Simulation summary

fcc Cu(111)/N-terminated rocksalt TiN(111)/fcc Cu(111) heterostructure with a TiN thickness of 3 atomic planes, stack listed bottom to top, 13:9:13 surface unit cells, maximum strain 1%, twist between close-packed rows of successive crystals 14° then 14°, leads aligned by r2SCAN (remark: an idealized interface) -> d_int (lower Cu to TiN) 1.60 Å, nearest-neighbour Cu–N spacing (minimum) between the underlying Cu and the TiN 1.86 Å, nearest-neighbour Cu–Ti spacing (minimum) between the underlying Cu and the TiN 2.72 Å
Mo-terminated A15 Mo3Si(001) / 7 atomic planes of N-terminated rock-salt TiN(111) / Mo-terminated A15 Mo3Si(001) junction, stack given from the bottom up, 3/10/3 in-plane cell matching, maximum strain 3.9%, parallel close-packed rows by r2SCAN (remark: an idealized interface; a lower structure may exist) -> perpendicular distance from the topmost atomic plane of the lower Mo₃Si to the lowest atomic plane of TiN 1.24 Å, shortest Si–N interatomic distance at the lower Mo₃Si/TiN interface 1.79 Å, shortest Si–Ti interatomic distance at the lower Mo₃Si/TiN interface 2.71 Å, shortest Mo–N interatomic distance at the lower Mo₃Si/TiN interface 1.97 Å, shortest Mo–Ti interatomic distance at the lower Mo₃Si/TiN interface 2.78 Å
rocksalt-TaC(001)/fcc-Cu(111) interface, written bottom/top, 5:9 surface unit cells matched, mismatch strain up to 1%, each crystal twisted by 16° from the previous one (close-packed rows) by r2SCAN (remark: an idealized interface) -> interlayer spacing (between the lower TaC and the upper Cu) 2.34 Å, shortest C–Cu distance across the interface between the lower TaC and upper Cu slabs 2.04 Å, shortest Ta–Cu distance across the interface between the lower TaC and upper Cu slabs 2.66 Å
the C54 TiSi2(001) / 7 atomic planes of Ta-terminated rock-salt TaN(111) / C54 TiSi2(001) junction, listed from the bottom up, matched at 3:7:3 surface cells, strained by up to 0.4%, each crystal's close-packed rows turned from the last one's by 18° then 18°, with a the shortest axis and c the longest by r2SCAN (remark: an idealized interface; a lower structure may exist) -> interfacial separation between TaN and the overlying TiSi₂ 2.26 Å, shortest N-Si contact at the top TiSi₂-on-TaN interface 3.44 Å, shortest N-Ti contact at the top TiSi₂-on-TaN interface 3.78 Å, shortest Ta-Si contact at the top TiSi₂-on-TaN interface 2.45 Å, shortest Ta-Ti contact at the top TiSi₂-on-TaN interface 2.68 Å
Rh2Si-terminated MnP-type RhSi(101) / 7 atomic planes of Ta-terminated rock-salt TaN(111) / Rh2Si-terminated MnP-type RhSi(101) junction, stack listed bottom to top, 4:12:4 surface unit cells, maximum strain 3.1%, twist between close-packed rows of successive crystals 11° then 11°, leads aligned by r2SCAN (remark: an idealized interface; a layer is distorted or partly rebuilt) -> perpendicular distance from the topmost atomic plane of the lower RhSi to the lowest atomic plane of TaN 1.97 Å, shortest Si–N interatomic distance at the lower RhSi/TaN interface 3.57 Å, shortest Si–Ta interatomic distance at the lower RhSi/TaN interface 2.62 Å, shortest Rh–N interatomic distance at the lower RhSi/TaN interface 3.33 Å, shortest Rh–Ta interatomic distance at the lower RhSi/TaN interface 2.58 Å
fcc Cu(111)/HfN(001)/fcc Cu(111) junction with 4 atomic layers of rock-salt HfN, stacked bottom to top, 15:8:15 surface unit cells, max. strain 1.8%, parallel close-packed directions, aligned electrodes by r2SCAN (remark: an idealized interface) -> spacing between the terminal HfN plane and the first plane of the upper Cu 2.65 Å, d_min(N-Cu) between the HfN and the top Cu 2.45 Å, d_min(Hf-Cu) between the HfN and the top Cu 2.66 Å
11 atomic planes of N-terminated cubic (rock-salt) TiN(111) sandwiched between two bcc Mo(110) electrodes, stack given from the bottom up, 10/9/10 in-plane cell matching, maximum strain 0.9%, parallel close-packed rows by r2SCAN (remark: an idealized interface) -> d_int (lower Mo to TiN) 1.24 Å, nearest-neighbour Mo–N spacing (minimum) between the underlying Mo and the TiN 2.07 Å, nearest-neighbour Mo–Ti spacing (minimum) between the underlying Mo and the TiN 2.91 Å
fcc Cu(111) / 7 atomic planes of N-terminated WC-type TaN(0001) / fcc Cu(111) junction, stacking sequence from the bottom, 4:3:4 surface-cell match, coherency strain at most 0.4%, relative azimuthal rotation of close-packed rows between neighbours 30° then 30°, twin relationship between the leads by r2SCAN (remark: an idealized interface) -> d_int (lower Cu to TaN) 1.65 Å, nearest-neighbour Cu–N spacing (minimum) between the underlying Cu and the TaN 1.88 Å, nearest-neighbour Cu–Ta spacing (minimum) between the underlying Cu and the TaN 2.91 Å
bcc W(110) / Ti-terminated C49 TiSi2(010) junction, bottom layer first, 9 lower to 5 upper surface cells, strain at most 1.8%, close-packed rows parallel by r2SCAN (remark: an idealized interface; a lower structure may exist) -> interface plane spacing, W (lower) / TiSi₂ (upper) 2.32 Å, minimum W–Si distance across the lower W/upper TiSi₂ interface 2.56 Å, minimum W–Ti distance across the lower W/upper TiSi₂ interface 2.68 Å
Si-terminated fluorite NiSi2(111) / 7 atomic planes of Ti-terminated rock-salt TiN(111) / Si-terminated fluorite NiSi2(111) junction, stacking sequence from the bottom, 7:12:7 surface-cell match, coherency strain at most 1.9%, relative azimuthal rotation of close-packed rows between neighbours 11° then 11°, twin relationship between the leads by r2SCAN (remark: an idealized interface) -> perpendicular distance from the topmost atomic plane of the lower NiSi₂ to the lowest atomic plane of TiN 2.11 Å, shortest Si–N interatomic distance at the lower NiSi₂/TiN interface 3.33 Å, shortest Si–Ti interatomic distance at the lower NiSi₂/TiN interface 2.40 Å, shortest Ni–Ti interatomic distance at the lower NiSi₂/TiN interface 2.96 Å
Ir/Ti/Ir via interface, fcc Ir(111) on both sides, with 7 atomic planes of hcp Ti(0001), stacking sequence from the bottom, 16:13:16 surface-cell match, coherency strain at most 1.8%, relative azimuthal rotation of close-packed rows between neighbours 14° then 14°, twin relationship between the leads by r2SCAN (remark: an idealized interface) -> vertical distance between the facing atomic planes of Ti and the Ir above it 2.17 Å, shortest Ti–Ir(upper) distance 2.38 Å
W2N (fcc metal with ordered N in half of its octahedral holes)(001) / fcc Ir(111) junction, written bottom/top, 5:15 surface unit cells matched, mismatch strain up to 2.1%, each crystal twisted by 4° from the previous one (close-packed rows) by r2SCAN (remark: an idealized interface; a lower structure may exist) -> interlayer spacing (between the lower W2N and the upper Ir) 2.37 Å, shortest N–Ir distance across the interface between the lower W₂N and upper Ir slabs 2.74 Å, shortest W–Ir distance across the interface between the lower W₂N and upper Ir slabs 2.46 Å
L12 Al3Sc(111) / 4 atomic planes of hcp Ti(0001) / L12 Al3Sc(111) junction, stacked bottom to top, 1:4:1 surface unit cells, max. strain 1%, parallel close-packed directions, aligned electrodes by r2SCAN (remark: an idealized interface) -> interlayer spacing (between the lower Al3Sc and the Ti) 2.37 Å, d_min(Al–Ti) between the lower Al₃Sc and the Ti layer 2.78 Å, d_min(Sc–Ti) between the lower Al₃Sc and the Ti layer 3.02 Å
FCC Rh (111)/BCC W (110) (2 atomic layers)/FCC Rh (111) stack, stack listed bottom to top, 6:5:6 surface unit cells, maximum strain 2.6%, twist between close-packed rows of successive crystals 19° then 19°, leads aligned by r2SCAN (remark: an idealized interface) -> vertical distance between the facing atomic planes of W and the Rh above it 2.25 Å, shortest W–Rh(upper) distance 2.44 Å
W(110)/TiN(001)/W(110) stack (bcc W, 4 atomic planes of rocksalt TiN), bottom/middle/top, surface cell ratio 15:12:15, ε_max = 2.2%, in-plane rotation of close-packed rows between adjacent crystals 8° (lower interface), 8° (upper interface) by r2SCAN (remark: an idealized interface) -> spacing between the terminal TiN plane and the first plane of the upper W 2.09 Å, d_min(N-W) between the TiN and the top W 2.10 Å, d_min(Ti-W) between the TiN and the top W 2.65 Å
fcc Ir(111)/Ta-terminated rocksalt TaN(111)/fcc Ir(111) heterostructure with a TaN thickness of 7 atomic planes, stacking sequence from the bottom, 4:3:4 surface-cell match, coherency strain at most 0.7%, relative azimuthal rotation of close-packed rows between neighbours 30° then 30°, twin relationship between the leads by r2SCAN (remark: an idealized interface) -> d_int (lower Ir to TaN) 2.22 Å, nearest-neighbour Ir–N spacing (minimum) between the underlying Ir and the TaN 3.58 Å, nearest-neighbour Ir–Ta spacing (minimum) between the underlying Ir and the TaN 2.47 Å